formula & space group & system & functional & remark & result \\
\hline
monoclinic W$_2$P$_3$ (tungsten phosphide) & C2/m & (001) surface, 7.6 Å slab & HSE12s & doubtful: it includes the strain energy of another functional's geometry & surface energy 2.09 J/m² \\
(001) scheelite-type LiScF$_4$ surface & - & 5.0 Å slab & HSE12s & - & calculated smallest direct gap 9.917 eV \\
monoclinic intermetallic V$_5$Ni & C2/m & - & r2SCAN & - & lattice constant a 4.227 Å; lattice constant b 12.08 Å; lattice constant c 2.980 Å \\
cubic Pt$_3$Al & - & - & LDA & - & density of states within about 0.4 eV of the Fermi level 0.599 states/eV per atom \\
triclinic intermetallic MoAl$_4$ & P1 & - & r2SCAN & - & density of states within about 0.4 eV of the Fermi level 0.337 states/eV per atom \\
rhombohedral Sr$_3$InCrO$_6$ (strontium indium chromium oxide) & R$\bar{3}$c & Tl$_{In}$ defect, sublattice concentration 1/4 & PBEsol+DMFT & not the ground state & largest lasting moment of a d shell in the paramagnet 2.916 μB; largest instantaneous moment of a d shell 3.056 μB \\
trigonal intermetallic IrSn & P$\bar{3}$m1 & vanadium atom occupying a Sn lattice site, sublattice concentration 1/18 & r2SCAN & - & lattice constant a 3.967 Å; lattice constant c 5.630 Å; mean distance from the doped site to its 6 nearest neighbours 2.475 Å; change in volume per atom -1.177 % \\
Ba2MgP2 & Cmc21 & (100) surface, 4.4 Å film & HSE06 & - & calculated smallest direct gap 1.559 eV \\
rhombohedral intermetallic Mg$_2$Au$_4$CuSn & R$\bar{3}$m & - & PBEsol & - & formation energy -0.34 eV per atom \\
orthorhombic intermetallic CrRu$_3$ & Imm2 & Ru$_{Cr}^{0}$ defect, 36-atom simulation cell, Cr-rich chemical potentials & TM & doubtful: it includes the strain energy of another functional's geometry & formation energy -0.28 eV \\
triclinic Ca$_2$AlCrF$_{10}$ (calcium aluminum chromium fluoride) & P$\bar{1}$ & - & PBEsol+DMFT & - & largest lasting moment of a d shell in the paramagnet 2.935 μB; largest instantaneous moment of a d shell 3.015 μB \\
rhombohedral intermetallic Sr$_4$CaAl$_9$ & R$\bar{3}$m & - & r2SCAN+SOC & - & formation energy -0.29 eV per atom \\
Ba3Zn4Ga2 & C2/m & neutral Ga-on-Zn antisite (next to 2 Ga and 1 Zn), 27-atom cell & r2SCAN+SOC & - & density of states within about 0.4 eV of the Fermi level 0.805 states/eV per atom \\
monoclinic Ti$_8$Co$_2$PdSb$_4$ (titanium cobalt palladium antimonide) & C2 & Hf$_{Ti}$ defect, sublattice concentration 1/16 & PBEsol & - & density of states within about 0.4 eV of the Fermi level 0.934 states/eV per atom \\
C11b Ti$_2$Pd & - & Mn$_{Ti}$ defect, sublattice concentration 1/18 & HSE06 & doubtful & net spin moment of the cell 1.905 μB \\
intermetallic V$_3$W$_3$Cr$_2$ & - & (010) film, ~8 Å thick ({110} of the parent tetragonal lattice), outermost V replaced by Nb & HSE06 & - & density of states within about 0.2 eV of the Fermi level 0.593 states/eV per atom \\
monoclinic Hf$_2$SnGeO$_8$ & C2/m & V$_{O}^{0}$ defect (next to 1 Ge and 2 Hf), supercell of 36 atoms & BLYP & - & calculated widest gap near the Fermi level 1.645 eV; calculated gap between filled and empty levels 1.645 eV \\
monoclinic Zn$_2$SnSiP$_4$ & C2 & - & PBEsol & - & electron effective mass 0.38 electron masses \\
(001) orthorhombic intermetallic Pd$_8$InGa$_2$ surface & Immm & 6.1 Å slab & r2SCAN & - & density of states within about 0.2 eV of the Fermi level 0.520 states/eV per atom \\
monoclinic NaSr$_2$LaS$_4$ (sodium strontium lanthanum sulfide) & P2/m & V$_{Sr}^{0}$ defect (site 1 of 2), supercell of 32 atoms & r2SCAN & - & mean outward shift of the defect site's first shell of neighbours 0.151 Å; largest shift of a host atom 0.168 Å \\
hexagonal intermetallic Zr$_3$Nb$_2$Sn$_3$ & P6$_3$/mcm & - & r2SCAN & - & lattice constant a 8.373 Å; lattice constant c 5.626 Å \\
monoclinic ZrTiSe$_4$ (zirconium titanium selenide) & P2/m & - & GFN1-xTB (tight binding) & - & density of states within about 0.4 eV of the Fermi level 1.212 states/eV per atom \\
WN & Pm-3m & neutral W vacancy, 48-atom cell, N-rich & MACE-MPA-0 (machine-learned potential) & - & formation energy 1.43 eV \\
trigonal ZnS (zinc sulfide) & P3m1 & Bi$_{S}$ defect (site 7 of 8), sublattice concentration 1/24 & HLE16 & doubtful & net spin moment of the cell 1.001 μB \\
Ge3SSeTe(010) surface & Cm, No. 8 & 7.9 Å slab & rev-vdW-DF2 & - & ionization energy 5.00 eV \\
hexagonal NbW$_2$C$_3$ (niobium tungsten carbide) & P$\bar{6}$m2 & N$_{C}$ defect (next to 6 W), sublattice concentration 1/12 & PBEsol & - & density of states within about 0.4 eV of the Fermi level 0.304 states/eV per atom \\
La2Zn2In & P4/mbm & (100) surface, 7.2 Å film & HSE06 & doubtful: it includes the strain energy of another functional's geometry & surface energy 0.90 J/m² \\
(100) tetragonal intermetallic Ti$_6$CoCu surface & I4/mmm & 10.5 Å slab & r2SCAN & - & density of states within about 0.2 eV of the Fermi level 1.122 states/eV per atom \\
(010) orthorhombic ScAuSnS$_2$Se surface & Cmcm & 21.0 Å slab & HSE06 & - & ionization energy 5.08 eV \\
WAu2 & Cmcm & - & r2SCAN & - & volume 16.7 Å³ per atom \\
tetragonal Ca$_4$YSe$_5$ (calcium yttrium selenide) & I4/m & P$_{Se}$ defect (next to 4 Ca and 2 Y), sublattice concentration 1/15 & HSEsol & - & density of states within about 0.4 eV of the Fermi level 0.170 states/eV per atom \\
(110) tetragonal intermetallic Ti$_4$FeZn surface & P4/mmm & 4.2 Å slab & PBEsol+SOC & - & surface energy 2.06 J/m² \\